DFT results

1. monoclinic Fe₂GaSb (P2₁), -2.4% biaxial strain in the (001) plane, other dimensions held: SevenNet-0 (machine-learned potential) E(ε) − E(0) 15.33 meV per atom, average in-plane normal stress (+ tensile, − compressive) -7.717 GPa
2. Cs2SnBr2I4 (Imm2), +0.8% uniaxial strain along [001]: PET-OMAD-S (machine-learned potential) E(ε) − E(0) 0.108 meV per atom, uniaxial stress (tension positive) 0.105 GPa
3. orthorhombic ordered InP₀.₅As₀.₅ (Pmm2), +4.5% biaxial strain in the (001) plane: PET-OMAD-S (machine-learned potential) E(ε) − E(0) 22.76 meV per atom, average in-plane normal stress (+ tensile, − compressive) 2.856 GPa
4. rhombohedral In₂ScAlN₄ (R3m), +1% biaxial strain in the (0001) plane: GGA-PBEsol E(ε) − E(0) 2.988 meV per atom, average in-plane normal stress (+ tensile, − compressive) 4.439 GPa
5. tetragonal ordered Ge₀.₅Si₀.₅S₂ (I4̄), +3.6% uniaxial strain along [110]: WC E(ε) − E(0) 1.669 meV per atom, uniaxial stress (tension positive) 0.641 GPa
6. monoclinic CoPt₂NiSi₄ (Pm), -1% biaxial strain in the (010) plane: MACE-MPA-0 (machine-learned potential) E(ε) − E(0) 1.708 meV per atom, average in-plane normal stress (+ tensile, − compressive) -2.049 GPa
7. trigonal WSiGe (P3₂12), -1.5% uniaxial strain along [0001]: r2SCAN+D3(BJ)-ATM E(ε) − E(0) 3.388 meV per atom, uniaxial stress (tension positive) -5.227 GPa
8. monoclinic Ti₄PtNi₃Si₄ (Pm), -2.4% biaxial strain in the (001) plane: r²SCAN E(ε) − E(0) 18.14 meV per atom, average in-plane normal stress (+ tensile, − compressive) -9.313 GPa
9. Sc2O3 (R-3c), -2% uniaxial strain along [1-100]: GGA-PBEsol E(ε) − E(0) 3.329 meV per atom, uniaxial stress (tension positive) -4.625 GPa
10. MnPtGa (P63/mmc), -2.4% biaxial strain in the (0001) plane: SevenNet-0 (machine-learned potential) E(ε) − E(0) 14.20 meV per atom, average in-plane normal stress (+ tensile, − compressive) -6.762 GPa
11. HfSnS4 (Cmmm), -1% biaxial strain in the (001) plane: PET-OMat-S (machine-learned potential) E(ε) − E(0) 1.511 meV per atom, average in-plane normal stress (+ tensile, − compressive) -1.048 GPa
12. monoclinic CuGaW₂O₈ (C2/c), +2% biaxial strain in the (100) plane: PET-MAD-S 1.6 (machine-learned potential) E(ε) − E(0) 6.599 meV per atom, average in-plane normal stress (+ tensile, − compressive) 4.795 GPa
13. orthorhombic Fe₂HfSi₂ (Pbcm), -3% biaxial strain in the (100) plane: MACE-MPA-0 (machine-learned potential) E(ε) − E(0) 30.73 meV per atom, average in-plane normal stress (+ tensile, − compressive) -13.77 GPa
14. ordered W₀.₅Mo₀.₅Se₂, freestanding sheet, +0.8% uniaxial strain along a shortest lattice vector: GFN1-xTB (tight binding) E(ε) − E(0) 0.565 meV per atom, σ_2D (uniaxial, tensile positive) 0.697 N/m
15. tetragonal Pb₄SnSe₅ (I4/mmm), -0.8% biaxial strain in the (001) plane: GFN1-xTB (tight binding) E(ε) − E(0) 2.990 meV per atom, average in-plane normal stress (+ tensile, − compressive) -2.423 GPa
16. TiMo7 (C2/m), -3% uniaxial strain along [001]: EAM (force field) E(ε) − E(0) 13.74 meV per atom, uniaxial stress (tension positive) -9.689 GPa
17. orthorhombic Ta₂O₅ (tantalum pentoxide) (Cmmm), +1% biaxial strain in the (100) plane: GGA-PBEsol E(ε) − E(0) 4.053 meV per atom, average in-plane normal stress (+ tensile, − compressive) 4.815 GPa
18. cubic BaSrTi₂O₆ (BST50) (Fm3̄m), -1.6% uniaxial strain along [001]: rigid-ion Morse (force field) E(ε) − E(0) 1.572 meV per atom, uniaxial stress (tension positive) -2.564 GPa
19. Mn3TeO6 (R-3), +1% uniaxial strain along [11-20], other dimensions held: MACE-MPA-0 (machine-learned potential) E(ε) − E(0) 0.806 meV per atom, uniaxial stress (tension positive) 2.000 GPa
20. CrF2 (P21/c), +2.4% biaxial strain in the (100) plane, other dimensions held: CHGNet 0.3.0+D3(BJ) (machine-learned potential) E(ε) − E(0) 3.606 meV per atom, average in-plane normal stress (+ tensile, − compressive) 1.981 GPa
21. rhombohedral MgCdSiGeO₆ (R3), +1.5% biaxial strain in the (0001) plane: revPBE (remark: doubtful: it includes the strain energy of another functional's geometry) E(ε) − E(0) 1.113 meV per atom
22. tetragonal ordered W₀.₇₅Mo₀.₂₅O₃ (I4mm), -2.4% uniaxial strain along [110], other dimensions held: GGA-PBEsol (remark: doubtful: two programs disagree under PBEsol) E(ε) − E(0) 9.035 meV per atom
23. CuAu-ordered Ga₀.₅Al₀.₅N (P4̄m2), +3% biaxial strain in the (110) plane, other dimensions held: PBE+D3(BJ) E(ε) − E(0) 25.60 meV per atom, average in-plane normal stress (+ tensile, − compressive) 11.51 GPa
24. LiIO3 (P63), +1% uniaxial strain along [0001]: PET-OMat-S+D3(BJ) (machine-learned potential) E(ε) − E(0) 0.203 meV per atom, uniaxial stress (tension positive) 0.510 GPa
25. trigonal Ag₂LiCl₂Br (P3m1), +1.5% biaxial strain in the (0001) plane: GGA-PBEsol E(ε) − E(0) 0.985 meV per atom, average in-plane normal stress (+ tensile, − compressive) 0.568 GPa
26. monoclinic ordered W₀.₂₅Mo₀.₇₅ (P2/m), +2.4% uniaxial strain along [001], other dimensions held: r²SCAN (remark: doubtful) E(ε) − E(0) 12.50 meV per atom
27. rutile tin dioxide, -2% uniaxial strain along [001]: rigid-ion Morse (force field) E(ε) − E(0) 5.408 meV per atom, uniaxial stress (tension positive) -7.298 GPa
28. monoclinic Y₂GeO₅ (yttrium oxyorthogermanate) (C2/c), +2.4% biaxial strain in the (100) plane, other dimensions held: PET-OMat-S (machine-learned potential) E(ε) − E(0) 9.966 meV per atom, average in-plane normal stress (+ tensile, − compressive) 4.417 GPa
29. SbI₃ (antimony triiodide), freestanding sheet, -1.6% biaxial strain in its plane: DFT-LDA E(ε) − E(0) 2.403 meV per atom, mean in-plane 2D stress (positive = tensile) -0.459 N/m
30. InGaAl2N4 (Cm), +2% biaxial strain in the (001) plane: SevenNet-0 (machine-learned potential) E(ε) − E(0) 8.860 meV per atom, average in-plane normal stress (+ tensile, − compressive) 5.684 GPa
31. trigonal ordered MoS₁.₂₅Se₀.₇₅ (P3m1), +2% biaxial strain in the (0001) plane, other dimensions held: rev-vdW-DF2 E(ε) − E(0) 10.69 meV per atom, average in-plane normal stress (+ tensile, − compressive) 4.584 GPa
32. GeSiO4 (I-4), +2.4% biaxial strain in the (110) plane, other dimensions held: r²SCAN E(ε) − E(0) 3.700 meV per atom, average in-plane normal stress (+ tensile, − compressive) 1.920 GPa